crystal  symmetry  case  theory  remark  result
Si(CH<sub>3</sub>)<sub>2</sub>(OC(CH<sub>3</sub>)(CHC(CH<sub>3</sub>)(O)))* → acac* + Si(CH<sub>3</sub>)<sub>2</sub>* on Co(0001)  -  acac: acetylacetonate  r2SCAN+rVV10//rev-vdW-DF2  the same calculation in rev-vdW-DF2 missed its lab check; its magnetic state may differ from rev-vdW-DF2's  forward activation barrier from the adsorbed reactant 1.02 eV
the gas-phase dissociation Me-amd → CH3NC(CH3)NCH2 + H  -  parent molecule: the neutral radical of the N,N'-dimethylacetamidinato ligand  r2SCAN-D4//ωB97X-D3(BJ)  not checked against measurements  D_0 1.96 eV
a-SiCN:H (39 at.% H, Si<sub>36</sub>N<sub>22</sub>C<sub>28</sub>H<sub>54</sub>)  -  one NH3 molecule, energetically preferred site in one glass model, centered 2.35 Å from the nearest atom of the unperturbed network, closest approach N–H at 2.24 Å  rev-vdW-DF2 on r2SCAN+rVV10 geometries  not checked against measurements; the glass is a bond-switching model  incorporation energy relative to the isolated gas species (negative if bound) -0.45 eV
amorphous indium gallium zinc oxide with an atomic ratio of In:Ga:Zn = 1:1:2  -  O atom (neighbours Ga at 1.86 Å (which has 4 O), Zn at 1.93 Å (4 O), Zn at 1.98 Å (4 O), Zn at 2.27 Å (4 O); 2.73 Å from the defect) at an O vacancy (charge 0; the missing O was bonded to 1 Ga and 2 Zn; nearest metals Ga at 1.5 Å, Zn at 1.6 Å, Zn at 1.7 Å, Zn at 3.2 Å and Ga at 3.3 Å), 1 eV smearing, energy calibration from the experimental ZnO peak position  r2SCAN with half a core hole  not checked against measurements; a learned potential made the glass  O K-edge absorption cross section at the 1st of 4 peaks 1.20 Mb; O K-edge XAS intensity at the top of peak 2 of 4 (as a cross section) 1.15 Mb; O K-edge XANES peak cross-section (peak 3 of 4) 0.43 Mb; photoabsorption cross-section σ at O K-edge peak 4 of 4 0.41 Mb
the reaction BHOC(CF3)(CHC(CF3)(O))* → BOC(CF3)(CHC(CF3)(O))* + H* on Ir(111)  -  -  rev-vdW-DF2  not checked against measurements  reaction energy E<sub>rxn</sub>, non-interacting separate adsorbates -0.61 eV
the aqueous cleavage of the Sn-O bond of Sn(OH)3-OZn(OH)(H2O)2 (a cluster model of an oxide of In, Ga, Zn or Sn, such as IGZO or ITO) by F⁻  -  3 further explicit waters, etchant at 1 mol/L, a path on which the metal first binds the new group  PBE0-D3(BJ)/SMD//B3LYP-D4  this method missed its lab check; includes the metal's uptake of water; the metal may hold too few waters; forms with a further bridge, which can be much lower, were left out  free energy of the pre-reaction complex with respect to the isolated reactants at 25 °C -77.4 kJ/mol; ΔG of TS1 for Sn-F bond formation at 25 °C with respect to the separate reactants -40.0 kJ/mol; Gibbs energy with respect to the infinitely separated reactants of the intermediate with the bond intact and a new group other than water coordinated to the metal at 25 °C -88.6 kJ/mol; ΔG‡(TS2) with respect to the separated reactants for Sn–O bond scission at 25 °C -38.8 kJ/mol; Gibbs free energy of the product complex relative to the separated reactants at 25 °C -76.5 kJ/mol
bare (100)-oriented germanium surface with asymmetric dimers in a primitive (2×2) pattern  -  C atom (in C2H5Zn; bonded to 3 H and C) of reacted ZnEt2 (split into C2H5Zn (on Ge) and C2H5 (on Ge)), surface coverage 0.78 nm⁻²  r2SCAN on r2SCAN+rVV10 geometries  other products may be lower  net Bader charge of the carbon atom in the ground state -0.02 e; QTAIM charge of C in the presence of the core hole, including the hole's charge -1.07 e; gain in QTAIM electron population of the adsorbate due to the core hole (exaggerates the charge transfer) 0.22
gaseous SeCl  -  name: selenium monochloride  binary-encounter-Bethe (BEB) theory on Hartree-Fock orbitals with an ωB97M-V threshold  not checked against measurements  maximum total EI cross section 7.18 Å²; electron impact energy at maximum σ<sub>ion</sub> 64 eV
LuGe2  Cmcm  -  RPBE  not checked against measurements  product of bulk resistivity and electron mean free path for current along a, with constant mean free path 13.4 ×10⁻¹⁶ Ω m²; (ρ₀λ)_b, constant mean free path 20.4 ×10⁻¹⁶ Ω m²; product of bulk resistivity and electron mean free path for current along c, with constant mean free path 9.53 ×10⁻¹⁶ Ω m²; directionally averaged resistivity–mean free path product, constant-λ approximation 13.1 ×10⁻¹⁶ Ω m²
a-In-Ga-O (cation ratio In:Ga = 1:1)  -  In atom (neighbours O at 2.03, 2.08, 2.09, 2.20 and 2.30 Å; nearest metal Ga at 3.22 Å; 5.12 Å from the defect) at an O vacancy (charge +1; the missing O was bonded to 3 Ga; nearest metals Ga at 1.8 Å, Ga at 2.0 Å, Ga at 2.5 Å, In at 3.4 Å and Ga at 3.9 Å)  HSE06 on r2SCAN geometries  not checked against measurements; a learned potential made the glass; it may ionize in a larger cell; this method's Ga and In couplings were 30 to 70% too small in two measured radicals; the isotropic part lacks core polarization; this form is never the stable one in HSE06  isotropic hyperfine constant A<sub>iso</sub> of ¹¹⁵In 255 MHz; principal value of A(¹¹⁵In) with the smallest magnitude 251 MHz; principal ¹¹⁵In hyperfine coupling constant of intermediate magnitude 251 MHz; A<sub>max</sub>(¹¹⁵In) (hyperfine principal value of largest magnitude) 263 MHz
free-standing monolayer h-BN with a four-atom hole (one N and its three neighbours) whose 6 rim atoms are O-substituted, plus one adsorbed Ru atom  -  at the relaxed adatom position  r2SCAN+rVV10  -  atoms-in-molecules (AIM) charge on Ru 0.23 e; Ru magnetic moment (Hirshfeld) 1.92 μB; net spin magnetization 2 μB; shortest Ru-N distance 2.19 Å; shortest Ru-B distance 2.22 Å
3C-SiC  -  Ti<sub>C</sub> center, q = +2, Ti displaced from the lattice site on relaxation, similar to a vacancy–interstitial complex  HSE06  from a small supercell, whose images affect the defect strongly  minimum principal value of the onsite force-constant tensor Φ<sub>ii</sub> of the titanium atom 24.2 eV/Å²; intermediate principal value of the onsite force-constant tensor Φ<sub>ii</sub> of the titanium atom 33.4 eV/Å²; maximum principal value of the onsite force-constant tensor Φ<sub>ii</sub> of the titanium atom 33.4 eV/Å²